Simulation summary

monoclinic intermetallic MgV₆Cu₇(001) surface (space group C2/m, #12) by r2SCAN → electron work function 3.66 eV
orthorhombic intermetallic La₃₇Ga₃₆ (space group Immm, #71) by r2SCAN+rVV10 → density 6.11 g cm⁻³, E_compound − E_competing phases 41 meV per atom, cohesive energy E_c 4.28 eV atom⁻¹, D(E_F) 0.59 per eV per atom
orthorhombic nickel telluride (Ni₅Te₃) (space group Pmmn, #59) by r2SCAN → G 40 GPa, Young's modulus of elasticity 105 GPa
rhombohedral nickel indium tin oxide (Ni₂InSnO₆) (space group R3, #146) by r2SCAN → density 6.85 g cm⁻³, E_compound − E_competing phases 53 meV per atom, cohesive energy E_c 4.68 eV atom⁻¹
monoclinic silver manganese palladium sulfide (AgMnPd₁₄S₁₆) (space group C2, #5) by r2SCAN → calculated bandgap energy 0.00 eV
cubic thulium rhodium germanide (Tm₄Rh₇Ge₆) (space group Im-3m, #229), (211) surface plane by r2SCAN → E_surf 1.74 J m⁻²
Rb3MnCr4Sb2O14 (space group P-1) by r2SCAN → cell volume per atom 15.4 Å³ per atom
AgCu2AsS4 (space group Pmn21) by the study of doping limits (r2SCAN, against HSE06's band edges) → upper limit of the Fermi level under n-type doping, measured down from the CBM 0.58 eV, Fermi-level limit for hole doping, measured upward from the top of the valence band -0.66 eV
orthorhombic intermetallic Fe₅Ir₄Al (space group Cmmm, #65) by r2SCAN → maximum magnetic moment on an individual atom 3.36 μ_B, volume magnetization μ_0M 1.65 T, absolute spin polarisation at the Fermi level 44 %, min(E_non-FM) − E_FM 12 meV per magnetic atom
HgTiO3 (space group C2/m) by r2SCAN → net spin moment 0.00 μB/atom
monoclinic molybdenum nitride (Mo₂₄N₁₃) (space group Pm, #6) by r2SCAN → G 149 GPa, Young's modulus of elasticity 387 GPa
tetragonal intermetallic Ta₂WAu(001) surface (space group P4/nmm, #129) by RPBE (remark: on (001), nearest to Au) → RPBE energy barrier for dissociative chemisorption of H₂(g) 0.80 eV, RPBE transition-state energy for H₂ dissociation 0.80 eV
triclinic CeTi₁₄Sn₄TcO₄₀ (space group P-1, #2) by r2SCAN → maximum magnetic moment on an individual atom 1.73 μ_B, volume magnetization μ_0M 0.00 T, min(E_non-FM) − E_FM -3 meV per magnetic atom
Fe3C-type Pt₃Si by PBEsol → cell volume per atom 14.6 Å³ per atom
trigonal indium aluminum iridium oxide (In₇Al₈IrO₂₄) (space group P-3m1, #164) by r2SCANh → cell volume per atom 10.7 Å³ per atom
monoclinic ordered K₁.₅Na₀.₅Zn₆O₇ (space group Pm, #6) by r2SCAN+rVV10 → net spin moment 0.00 μB/atom
orthorhombic Ti₁₅TeO₃₂ (space group Fmm2, #42) by r2SCANh → density 4.47 g cm⁻³, E_compound − E_competing phases 43 meV per atom
tetragonal tantalum cobalt aluminum antimonide (Ta₂Co₂AlSb) (space group I-42d, #122), (101) surface plane, nonmagnetic calculation by r2SCAN+rVV10 → E_surf 2.75 J m⁻²
Na18LiSr2Mg19RhBi19 (space group P1) by HSE06 → calculated bandgap energy 0.00 eV
rhombohedral sodium terbium sulfide (NaTbS₂) (space group R-3m, #166) by r2SCAN → cell volume per atom 22.8 Å³ per atom
hexagonal calcium molybdenum oxide (Ca₂Mo₃O₈) (space group P6₃mc, #186), ion: Cu, by: interstitial, directions: 1 by HSE06 (on a learned potential's structures, which DFT didn't relax again where its forces were small, with any size correction from that potential's own relaxations, and in HSE06's lattice) → E_m (Cu_i, lowest-barrier path, HSE06) 1.05 eV
tetragonal samarium silver antimonide (Sm₅Ag₂Sb) (space group I4/mcm, #140), (211) surface plane by r2SCAN+rVV10 → electron work function 3.31 eV
CsBiMo2O8 (space group Pccm), (010) surface by r2SCAN → E_surf 0.20 J m⁻²
triclinic Sr₈Ca₈Y₇Ru₈O₄₅(BO₃) (space group P1, #1) by r2SCAN → cell volume per atom 13.1 Å³ per atom
orthorhombic calcium cobalt boride (CaCoB₂) (space group Pnma, #62), (101) surface plane by r2SCAN → electron work function 2.19 eV
orthorhombic MnO(PO₄) (space group Pnma, #62) by r2SCAN+U → bulk elastic modulus 92 GPa
tetragonal Ba₂GaHfO₅F (space group I4mm, #107) by HSE06 → calculated E_g (direct) 5.50 eV, calculated band-gap energy (incl. SOC) 5.51 eV
orthorhombic intermetallic Pt₆SnBi (space group Cmcm, #63) by r2SCAN → G 34 GPa, Young's modulus of elasticity 95 GPa
MnFeSi (space group Pnma) by r2SCAN → maximum magnetic moment on an individual atom 3.14 μ_B, volume magnetization μ_0M 1.60 T, absolute spin polarisation at the Fermi level 42 %, min(E_non-FM) − E_FM 129.4 meV per magnetic atom
monoclinic magnesium gold titanium oxide (MgAu₂TiO₄) (space group C2/m, #12) by HSE06 → calculated E_g (direct) 1.36 eV, calculated band-gap energy (incl. SOC) 1.17 eV, density 8.86 g cm⁻³, E_compound − E_competing phases 63 meV per atom
AgAl5S8 (space group R-3m) by derived from HSE06, and from the study of doping limits (r2SCAN+rVV10, against HSE06's band edges) → energy difference between the n-type and p-type doping limits 0.94 eV
rhombohedral scandium indium selenide (ScInSe₂) (space group R3m, #160) by r2SCAN+rVV10 → calculated bandgap energy 0.07 eV